DFT results

As substituting for Se in a sheet of HfSe2 (1 in 32) was studied in LDA, where its computed largest energy gap near the Fermi level equals 0.429 eV and its computed electronic gap between occupied and empty levels equals 0.000 eV.
Within BEEF-vdW, As on the S site (site 3 of 3) in orthorhombic ordered PbS0.75Se0.25 (space group Cmmm) (1 of 12 replaced) is found to have a computed largest energy gap near the Fermi level of 0.489 eV and a computed electronic gap between occupied and empty levels of 0.000 eV.
Ag substituting for Mg in MgCd2ZnTe4 (space group P1) (1 in 4) was studied in HSE06, where its computed largest energy gap near the Fermi level equals 1.771 eV and its computed electronic gap between occupied and empty levels equals 0.000 eV.
Cl substituting for S (site 2 of 3) in Ag2BiInS4 (space group Pmn21) (12.5% Cl) was studied in GGA-PBEsol, where its computed largest energy gap near the Fermi level equals 0.739 eV and its computed electronic gap between occupied and empty levels equals 0.000 eV.
Se on the As site in monoclinic Ba2ZnAsSb (space group P21/m) (12.5% Se-doped) was studied in HSE06 (remark: doubtful: a hybrid seldom loses a moment, so this one has probably kept a false state from its start), where its computed largest energy gap near the Fermi level equals 0.859 eV, its computed electronic gap between occupied and empty levels equals 0.000 eV, its cell spin magnetic moment equals 0.000 μB and its largest local spin magnetic moment μ_spin equals 0.000 μB.
PbGe4O9 (space group C2) was studied in GW (G0W0 from PBEsol), where its computed largest energy gap near the Fermi level equals 5.218 eV and its computed electronic gap between occupied and empty levels equals 5.218 eV.
Within GGA-PBEsol, monoclinic ordered In0.4Al0.6P (space group Cm) is found to have a computed largest energy gap near the Fermi level of 1.010 eV and a computed electronic gap between occupied and empty levels of 1.010 eV.
Within LDA, a neutral vacant Zn site (site 3 of 8) in trigonal Zn8S5SeTe2 (space group P3m1) (48-site supercell) is found to have a computed largest energy gap near the Fermi level of 0.426 eV and a computed electronic gap between occupied and empty levels of 0.000 eV.
Ru on the Bi site (site 2 of 2) in monoclinic SrBi2O4 (space group C2/m) (1 of 8 replaced) was studied in M08-HX, where its computed largest energy gap near the Fermi level equals 5.478 eV, its computed electronic gap between occupied and empty levels equals 5.478 eV, its cell spin magnetic moment equals 1 μB and its largest local spin magnetic moment μ_spin equals 0.886 μB.
Within r2SCAN+rVV10, CdGa2SiO6 (space group P-3m1) is found to have a computed largest energy gap near the Fermi level of 1.063 eV and a computed electronic gap between occupied and empty levels of 1.063 eV.
Rb5Co2O4 (space group P-1) was studied in r2SCAN0 (remark: doubtful), where its computed largest energy gap near the Fermi level equals 3.330 eV.
Within DD-RSH-CAM, a neutral vacant Se site (next to 1 Hf and 2 Zr) in monoclinic Hf3ZrS6Se2 (space group Pm) (24-site supercell) (remark: doubtful: the moment doesn't fit the electron count, so bands are partly filled on this k-mesh) is found to have a computed largest energy gap near the Fermi level of 0.627 eV, a computed electronic gap between occupied and empty levels of 0.000 eV, a cell spin magnetic moment of 1 μB and a largest local spin magnetic moment μ_spin of 0.106 μB.